## C [Fd-3m, cubic], S-Mg pair (SC–MgC), charge +1, spin 1/2, about C3v symmetry, nucleus: C with 4 C at 1.50 to 1.55 Å, 2.4 Å from the atom with the most spin, mean of 3 alike
HSE06 hybrid DFT results
isotropic ¹³C hyperfine coupling constant: 5.73 MHz
anisotropic ¹³C HFC A_aniso (A∥ = A_iso + 2A_aniso): 1.58 MHz
Voronoi atomic spin population ρ: 0.010 electrons
atomic s spin population ρs (PAW sphere): 0.001 electrons
l = 1 component of the spin population in the atom's PAW sphere: 0.006 electrons

## 3C-SiC [F-43m], Ir on Si's site, 3C polytype, charge 0, spin 1/2, about Cs symmetry, nucleus: C with 3 Si at 1.87 to 1.91 Å and 1 Ir at 2.00 Å, 2.0 Å from the atom with the most spin
r2SCAN on HSE06 geometries results
remark: probably depends on the cell's size; in a test radical the isotropic part was over 25% off the all-electron value
isotropic ¹³C hyperfine coupling constant: 2.78 MHz
anisotropic ¹³C HFC A_aniso (A∥ = A_iso + 2A_aniso): 5.13 MHz